Task: estimate the r2SCAN result for the Cr4Ga (01-15) surface (R-3m).
Answer: surface energy 2.15 J/m2